compound; symmetry; theory; remark; result; experiment
MgTe6O13; R-3; r2SCAN meta-GGA; -; "maximum phonon wavenumber 809 cm⁻¹; highest Γ-point LO phonon wavenumber 808 cm⁻¹; centroid of the phonon DOS 332 cm⁻¹; first-moment Debye temperature 638 K; width of the largest phonon bandgap 48 cm⁻¹; vibrational energy at 0 K 61.8 meV atom⁻¹"; -
tetragonal YNi2Ge2; I4/mmm; r2SCAN meta-GGA; -; "maximum phonon wavenumber 265 cm⁻¹; centroid of the phonon DOS 169 cm⁻¹; first-moment Debye temperature 324 K; width of the largest phonon bandgap 0 cm⁻¹; vibrational energy at 0 K 31.4 meV atom⁻¹; c_v at 298 K 0.333 J/(g K)"; -
orthorhombic SrHo2S4; Pnma; r2SCAN meta-GGA; -; "maximum phonon wavenumber 353 cm⁻¹; highest Γ-point LO phonon wavenumber 353 cm⁻¹; centroid of the phonon DOS 176 cm⁻¹; first-moment Debye temperature 338 K; width of the largest phonon bandgap 18 cm⁻¹; vibrational energy at 0 K 32.8 meV atom⁻¹"; -
monoclinic WTeSe; C2/m; r2SCAN+rVV10; -; "maximum phonon wavenumber 298 cm⁻¹; centroid of the phonon DOS 157 cm⁻¹; first-moment Debye temperature 301 K; width of the largest phonon bandgap 15 cm⁻¹; vibrational energy at 0 K 29.2 meV atom⁻¹; c_v at 298 K 0.181 J/(g K)"; -
rhombohedral Ca3CoScO6; R-3c; r2SCAN+U; -; "maximum phonon wavenumber 674 cm⁻¹; highest Γ-point LO phonon wavenumber 674 cm⁻¹; centroid of the phonon DOS 353 cm⁻¹; first-moment Debye temperature 676 K; width of the largest phonon bandgap 0 cm⁻¹; vibrational energy at 0 K 65.6 meV atom⁻¹"; -
rhombohedral MgIn2N2; R-3m; r2SCAN meta-GGA; -; "maximum phonon wavenumber 570 cm⁻¹; highest Γ-point LO phonon wavenumber 547 cm⁻¹; centroid of the phonon DOS 287 cm⁻¹; first-moment Debye temperature 551 K; width of the largest phonon bandgap 0 cm⁻¹; vibrational energy at 0 K 53.4 meV atom⁻¹"; -
cubic LiGaSi; F-43m; r2SCAN meta-GGA; -; "maximum phonon wavenumber 401 cm⁻¹; highest Γ-point LO phonon wavenumber 349 cm⁻¹; centroid of the phonon DOS 256 cm⁻¹; first-moment Debye temperature 491 K; width of the largest phonon bandgap 45 cm⁻¹; vibrational energy at 0 K 47.6 meV atom⁻¹"; -
hexagonal KZn4SbO7; P63mc; r2SCAN meta-GGA; -; "maximum phonon wavenumber 700 cm⁻¹; centroid of the phonon DOS 323 cm⁻¹; first-moment Debye temperature 620 K; width of the largest phonon bandgap 97 cm⁻¹; vibrational energy at 0 K 60.2 meV atom⁻¹; c_v at 298 K 0.480 J/(g K)"; -
BaSn2S5; Pccn; r2SCAN+rVV10; -; "maximum phonon wavenumber 358 cm⁻¹; highest Γ-point LO phonon wavenumber 358 cm⁻¹; centroid of the phonon DOS 189 cm⁻¹; first-moment Debye temperature 363 K; width of the largest phonon bandgap 0 cm⁻¹; vibrational energy at 0 K 35.2 meV atom⁻¹"; -
ScZrV2O6; P1; r2SCAN+U; -; "maximum phonon wavenumber 670 cm⁻¹; highest Γ-point LO phonon wavenumber 659 cm⁻¹; centroid of the phonon DOS 364 cm⁻¹; first-moment Debye temperature 699 K; width of the largest phonon bandgap 9 cm⁻¹; vibrational energy at 0 K 67.8 meV atom⁻¹"; -
trigonal SrAu2Te2; P-3m1; r2SCAN+rVV10; may be too low, without LO-TO splitting; maximum phonon wavenumber 170 cm⁻¹; -
rhombohedral TlSmSe2; R-3m; r2SCAN+rVV10; -; "maximum phonon wavenumber 197 cm⁻¹; highest Γ-point LO phonon wavenumber 197 cm⁻¹; centroid of the phonon DOS 100 cm⁻¹; first-moment Debye temperature 192 K; width of the largest phonon bandgap 0 cm⁻¹; vibrational energy at 0 K 18.6 meV atom⁻¹"; -
tetragonal DyBi2O4Cl; P4/mmm; r2SCAN meta-GGA; -; "maximum phonon wavenumber 593 cm⁻¹; centroid of the phonon DOS 260 cm⁻¹; first-moment Debye temperature 498 K; width of the largest phonon bandgap 0 cm⁻¹; vibrational energy at 0 K 48.3 meV atom⁻¹; c_v at 298 K 0.250 J/(g K)"; -
orthorhombic MgTi2O5; Cmcm; r2SCAN meta-GGA; -; "maximum phonon wavenumber 1063 cm⁻¹; highest Γ-point LO phonon wavenumber 1063 cm⁻¹; centroid of the phonon DOS 401 cm⁻¹; first-moment Debye temperature 770 K; width of the largest phonon bandgap 122 cm⁻¹; vibrational energy at 0 K 74.6 meV atom⁻¹"; -
TbMoB4; Pbam; r2SCAN meta-GGA; -; "maximum phonon wavenumber 874 cm⁻¹; centroid of the phonon DOS 470 cm⁻¹; first-moment Debye temperature 901 K; width of the largest phonon bandgap 60 cm⁻¹; vibrational energy at 0 K 87.3 meV atom⁻¹; c_v at 298 K 0.328 J/(g K)"; -
NaAlMo2O8; C2/c; r2SCAN meta-GGA; -; "maximum phonon wavenumber 1012 cm⁻¹; highest Γ-point LO phonon wavenumber 1012 cm⁻¹; centroid of the phonon DOS 401 cm⁻¹; first-moment Debye temperature 770 K; width of the largest phonon bandgap 214 cm⁻¹; vibrational energy at 0 K 74.7 meV atom⁻¹"; -
orthorhombic GdScS3; Pnma; r2SCAN meta-GGA; -; "maximum phonon wavenumber 381 cm⁻¹; highest Γ-point LO phonon wavenumber 380 cm⁻¹; centroid of the phonon DOS 201 cm⁻¹; first-moment Debye temperature 387 K; width of the largest phonon bandgap 0 cm⁻¹; vibrational energy at 0 K 37.5 meV atom⁻¹"; -
monoclinic CuMnP2S6; C2; r2SCAN+rVV10; may be too low, without LO-TO splitting; maximum phonon wavenumber 604 cm⁻¹; -
orthorhombic TiRu7O16; Immm; r2SCAN meta-GGA; may be too low, without LO-TO splitting; maximum phonon wavenumber 729 cm⁻¹; -
orthorhombic BaLa2FeN4; Cmcm; r2SCAN meta-GGA; "has imaginary modes; may be too low, without LO-TO splitting"; maximum phonon wavenumber 657 cm⁻¹; -
monoclinic Ag2HgGeTe3Se; Cm; r2SCAN+rVV10; may be too low, without LO-TO splitting; maximum phonon wavenumber 265 cm⁻¹; -
Sr2Ag2SeSF2; P4mm; r2SCAN meta-GGA; -; "maximum phonon wavenumber 372 cm⁻¹; highest Γ-point LO phonon wavenumber 372 cm⁻¹"; -
tetragonal NiRhTaO6; P42nm; r2SCAN+U; -; "maximum phonon wavenumber 819 cm⁻¹; centroid of the phonon DOS 374 cm⁻¹; first-moment Debye temperature 717 K; width of the largest phonon bandgap 81 cm⁻¹; vibrational energy at 0 K 69.5 meV atom⁻¹; c_v at 298 K 0.384 J/(g K)"; -
α-N; Pa-3; r2SCAN+rVV10; -; "maximum phonon wavenumber 2415 cm⁻¹; centroid of the phonon DOS 454 cm⁻¹; first-moment Debye temperature 870 K; width of the largest phonon bandgap 2318 cm⁻¹; vibrational energy at 0 K 84.4 meV atom⁻¹; c_v at 298 K 1.47 J/(g K)"; Debye temperature 68 K (solid, calorimetric, from heat capacity at 10-20 K, low-temperature modification)